1. LiMg2In in Pmmn, orthorhombic: PBE E_f -0.17 eV per atom
2. 3R-cuprous ferrite: r2SCAN+U E_f -1.26 eV per atom [experimental value: formation enthalpy = -127.3 kcal/mol (single crystal, 298 K)]
3. Pd2Zn in I4/mmm, tetragonal: PBEsol E_f -0.45 eV per atom
4. Ag2GeS3 in Cmc21, orthorhombic: r2SCAN+rVV10 E_f -0.28 eV per atom [experimental value: formation enthalpy = -198 kJ/mol (298 K, EMF)]
5. LiAgGa2 in Fm-3m, cubic: r2SCAN E_f -0.13 eV per atom
6. SiHBr in C2/m, monoclinic: r2SCAN+D4 E_f -0.34 eV per atom
7. ReSnAs in C2/m, monoclinic: r2SCAN+rVV10 E_f 0.01 eV per atom
8. BaPb2As2 in R-3m, rhombohedral: rev-vdW-DF2 E_f -0.58 eV per atom
9. PbSn(BF4)F3 in P1, triclinic: r2SCAN E_f -2.77 eV per atom
10. Lu2CBr2 in R-3m, rhombohedral: r2SCAN+D4 E_f -1.55 eV per atom
11. Th5SiBi3 in P63/mcm, hexagonal: r2SCAN+rVV10 E_f -0.77 eV per atom
12. ScTi2N3 in Immm, orthorhombic: r2SCAN E_f -2.01 eV per atom
13. Li2ZrP2 in P-3m1, trigonal: r2SCAN E_f -1.09 eV per atom
14. Hf4TiN5 in R-3m: r2SCAN+rVV10 E_f -1.97 eV per atom
15. Pb2IBr2Cl in Pmc21, orthorhombic: optB88-vdW E_f -0.99 eV per atom
16. Pb3Ti2O7 in Imm2: r2SCAN+rVV10 E_f -2.34 eV per atom
17. InTeI in Pmn21, orthorhombic: r2SCAN+rVV10 E_f -0.53 eV per atom
18. SrHf3S6 in C2/m, monoclinic: PBEsol E_f -1.77 eV per atom
19. LaPtGe in I41md, tetragonal: r2SCAN E_f -1.20 eV per atom
20. MgZrN2 in R-3m, rhombohedral: PBEsol E_f -1.49 eV per atom
21. La7Lu in P-6m2, hexagonal: r2SCAN+rVV10 E_f 0.01 eV per atom
22. BaAg2SiS4 in I222, orthorhombic: r2SCAN+rVV10 E_f -1.07 eV per atom
23. NdTc4Si2 in Cmmm, orthorhombic: r2SCAN E_f -0.55 eV per atom
24. MgHgO2 in R-3m: r2SCAN E_f -1.69 eV per atom